Simulation summary

Within GGA-PBEsol, the complex formed by a Li monovacancy and N in an interstitial position (V_{Li}–Nᵢ) in LiAl₃ (space group Pm3̄m, #221) (remark: not checked against measurements; may not be converged with the cell's size) is found to have a formation energy relative to that of N's most stable site (extreme Al-rich limit, where a native defect costs no energy) of 0.63 eV, a formation energy relative to that of N's most stable site (extreme Li-rich limit, where a native defect costs no energy) of 0.97 eV and a formation energy relative to that of N's most stable site (chemical potentials midway between their two extremes) of 0.80 eV.
The complex formed by a Sc monovacancy and N in an interstitial position (V_{Sc}–Nᵢ) in ScSi (space group Cmcm, #63) was studied in GGA-PBEsol (remark: not checked against measurements; probably only metastable against splitting into two defects), where its formation energy relative to that of N's most stable site (extreme Sc-rich limit, where a native defect costs no energy) equals 5.31 eV, its formation energy relative to that of N's most stable site (extreme Si-rich limit, where a native defect costs no energy) equals 1.20 eV and its formation energy relative to that of N's most stable site (chemical potentials midway between their two extremes) equals 2.90 eV.
The complex formed by a Si monovacancy and N in an interstitial position (V_{Si}–Nᵢ) in TiSi₂ (space group Cmcm, #63) (vacancy on the 4c Si site whose nearest neighbor is Si at 2.51 Å, in a hole beside the vacant site) was studied in GGA-PBEsol (remark: not checked against measurements), where its formation energy relative to that of N's most stable site (extreme Ti-rich limit, where a native defect costs no energy) equals 0.10 eV, its formation energy relative to that of N's most stable site (extreme Si-rich limit, where a native defect costs no energy) equals 1.87 eV and its formation energy relative to that of N's most stable site (chemical potentials midway between their two extremes) equals 0.17 eV.
The complex formed by an Al monovacancy and N in an interstitial position (V_{Al}–Nᵢ) in TaAl₃ (space group I4/mmm, #139) (Al vacancy on the 4d site, D0_22 structure) was studied in RPBE (remark: not checked against measurements), where its formation energy relative to that of N's most stable site (extreme Al-rich limit, where a native defect costs no energy) equals 2.37 eV, its formation energy relative to that of N's most stable site (extreme Ta-rich limit, where a native defect costs no energy) equals 0.46 eV and its formation energy relative to that of N's most stable site (chemical potentials midway between their two extremes) equals 1.03 eV.
The complex formed by an Al monovacancy and N in an interstitial position (V_{Al}–Nᵢ) in ReAl₆ (space group Cmcm, #63) (vacancy on the 8e Al site, in a hole beside the vacant site) was studied in GGA-PBEsol (remark: not checked against measurements), where its formation energy relative to that of N's most stable site (extreme Al-rich limit, where a native defect costs no energy) equals 2.36 eV, its formation energy relative to that of N's most stable site (extreme Re-rich limit, where a native defect costs no energy) equals 1.81 eV and its formation energy relative to that of N's most stable site (chemical potentials midway between their two extremes) equals 2.03 eV.
The complex formed by an Al monovacancy and N in an interstitial position (V_{Al}–Nᵢ) in TiAl₂ (space group Cmmm, #65) (Al vacancy at the 4j site, setting with a < b) was studied in RPBE (remark: not checked against measurements), where its formation energy relative to that of N's most stable site (extreme Al-rich limit, where a native defect costs no energy) equals 1.46 eV, its formation energy relative to that of N's most stable site (extreme Ti-rich limit, where a native defect costs no energy) equals 0.76 eV and its formation energy relative to that of N's most stable site (chemical potentials midway between their two extremes) equals 1.11 eV.
The complex formed by an Y monovacancy and N in an interstitial position (V_{Y}–Nᵢ) in YAl₃ (space group P6₃/mmc, #194) was studied in RPBE (remark: not checked against measurements; only metastable, as the same atoms are lower as a pair), where its formation energy relative to that of N's most stable site (extreme Al-rich limit, where a native defect costs no energy) equals 0.50 eV, its formation energy relative to that of N's most stable site (extreme Y-rich limit, where a native defect costs no energy) equals 3.57 eV and its formation energy relative to that of N's most stable site (chemical potentials midway between their two extremes) equals 2.04 eV.